First-principles data

Crystal & Space group & System & Functional & Remark & Result \\
\hline
In4Al2P3Sb3 & Cm & +3.6% uniaxial strain along [100], other dimensions held & r²SCAN & - & energy difference ΔE with respect to the unstrained lattice 10.96 meV/atom; stress along the uniaxial loading direction (positive for tension) 3.397 GPa \\
CoPdSi₂ & P2₁, monoclinic & +1.5% uniaxial strain along [010] & PET-OMat-S (machine-learned potential) & - & energy difference ΔE with respect to the unstrained lattice 1.099 meV/atom; stress along the uniaxial loading direction (positive for tension) 1.713 GPa \\
As₂CoMnNa₂ & P4̄m2, tetragonal & -0.8% biaxial strain in the (110) plane & MACE-MPA-0 (machine-learned potential) & - & energy difference ΔE with respect to the unstrained lattice 0.519 meV/atom; direction-averaged in-plane stress σip (positive for tension) -0.584 GPa \\
HfSnTe₈Zr₂ & - & atomically thin sheet, -0.8% biaxial strain in its plane & GGA-PBE & - & energy difference ΔE with respect to the unstrained lattice 1.066 meV/atom; mean in-plane stress (σxx + σyy)/2 (negative in compression) -0.449 N/m \\
GeO₆Si₂ & C2, monoclinic & +0.75% biaxial strain in the (001) plane & SevenNet-0 (machine-learned potential) & - & energy difference ΔE with respect to the unstrained lattice 0.315 meV/atom; direction-averaged in-plane stress σip (positive for tension) 0.509 GPa \\
NbAs2 & C2/m & +1% uniaxial strain along [100] & PET-OMat-S+D3(BJ) (machine-learned potential) & - & energy difference ΔE with respect to the unstrained lattice 1.325 meV/atom; stress along the uniaxial loading direction (positive for tension) 2.381 GPa \\
3C-silicon carbide & F4̄3m, cubic & +1% biaxial strain in the (001) plane & PET-MAD-S 1.6 (machine-learned potential) & - & energy difference ΔE with respect to the unstrained lattice 2.494 meV/atom; direction-averaged in-plane stress σip (positive for tension) 3.814 GPa \\
AsIn₄P₂Sb & P4̄m2, tetragonal & -1.5% biaxial strain in the (001) plane & MACE-MPA-0 (machine-learned potential) & - & energy difference ΔE with respect to the unstrained lattice 2.528 meV/atom; direction-averaged in-plane stress σip (positive for tension) -0.918 GPa \\
AlCNbTi & P6̄m2, hexagonal & +1% uniaxial strain along [0001] & PET-MAD-S 1.6 (machine-learned potential) & - & energy difference ΔE with respect to the unstrained lattice 0.827 meV/atom; stress along the uniaxial loading direction (positive for tension) 2.026 GPa \\
ZrTiO4 & Pmn21 & +6.75% shear strain between [100] and [010] & PET-OMat-S (machine-learned potential) & - & energy difference ΔE with respect to the unstrained lattice 4.967 meV/atom; shear stress τ 1.249 GPa \\
2H-copper gallium oxide & P6₃/mmc, hexagonal & +2% biaxial strain in the (0001) plane & PBEsol+D4 & - & energy difference ΔE with respect to the unstrained lattice 7.524 meV/atom; direction-averaged in-plane stress σip (positive for tension) 5.421 GPa \\
CrMo₇N₈ & P3m1, trigonal & +3.6% biaxial strain in the (0001) plane, other dimensions held & SevenNet-l3i5 (machine-learned potential) & - & energy difference ΔE with respect to the unstrained lattice 45.91 meV/atom; direction-averaged in-plane stress σip (positive for tension) 19.42 GPa \\
Heusler TiFe2Sn & Fm-3m & -0.5% biaxial strain in the (001) plane & GGA-PBE & - & energy difference ΔE with respect to the unstrained lattice 0.844 meV/atom; direction-averaged in-plane stress σip (positive for tension) -1.859 GPa \\
O₆Si₂Zr & C222, orthorhombic & +4.5% biaxial strain in the (001) plane & rigid-ion Morse (force field) & - & energy difference ΔE with respect to the unstrained lattice 18.05 meV/atom; direction-averaged in-plane stress σip (positive for tension) 3.643 GPa \\
phosphorus & - & atomically thin sheet, -0.8% biaxial strain in its plane & vdW-DF-C09 & - & energy difference ΔE with respect to the unstrained lattice 1.457 meV/atom; mean in-plane stress (σxx + σyy)/2 (negative in compression) -0.749 N/m \\
BiPb₁₁ & Pmm2, orthorhombic & +1.6% uniaxial strain along [001] & GGA-PBEsol & doubtful: the k-mesh, or the interpolation on it, may be too coarse & energy difference ΔE with respect to the unstrained lattice 1.400 meV/atom; stress along the uniaxial loading direction (positive for tension) 0.926 GPa \\
C₂N₄Ti₃V₃ & C2/m, monoclinic & -1.2% biaxial strain in the (001) plane & GFN1-xTB (tight binding) & - & energy difference ΔE with respect to the unstrained lattice 2.776 meV/atom; direction-averaged in-plane stress σip (positive for tension) -5.194 GPa \\
CoMnY & Imma, orthorhombic & +2% biaxial strain in the (001) plane, other dimensions held & MACE-MPA-0 (machine-learned potential) & - & energy difference ΔE with respect to the unstrained lattice 6.598 meV/atom; direction-averaged in-plane stress σip (positive for tension) 3.117 GPa \\
trigonal selenium & - & +2% uniaxial strain along [0001] & r2SCAN+rVV10 & doubtful: it relaxed to a cell whose proportions differ from the given one's by over 8% & energy difference ΔE with respect to the unstrained lattice 2.119 meV/atom; stress along the uniaxial loading direction (positive for tension) 1.240 GPa \\
Al₂CuIr & P6₃mc, hexagonal & +2.4% uniaxial strain along [1-100], other dimensions held & SevenNet-0 (machine-learned potential) & - & energy difference ΔE with respect to the unstrained lattice 4.880 meV/atom; stress along the uniaxial loading direction (positive for tension) 4.403 GPa \\
příbramite (CuSbSe2) & Pnma & -1% biaxial strain in the (010) plane & PW91 & - & energy difference ΔE with respect to the unstrained lattice 1.158 meV/atom; direction-averaged in-plane stress σip (positive for tension) -0.762 GPa \\
CdKSb & P4/nmm, tetragonal & +1.5% uniaxial strain along [110], other dimensions held & SevenNet-0+D3(BJ) (machine-learned potential) & - & energy difference ΔE with respect to the unstrained lattice 0.658 meV/atom; stress along the uniaxial loading direction (positive for tension) 0.438 GPa \\
Al₁₀NbW & P312, trigonal & +3% biaxial strain in the (0001) plane, other dimensions held & r²SCAN & - & energy difference ΔE with respect to the unstrained lattice 24.45 meV/atom; direction-averaged in-plane stress σip (positive for tension) 7.821 GPa \\
beta-hafnium molybdate & C2/c, monoclinic & +2% biaxial strain in the (001) plane & SevenNet-0 (machine-learned potential) & - & energy difference ΔE with respect to the unstrained lattice 4.972 meV/atom; direction-averaged in-plane stress σip (positive for tension) 2.843 GPa \\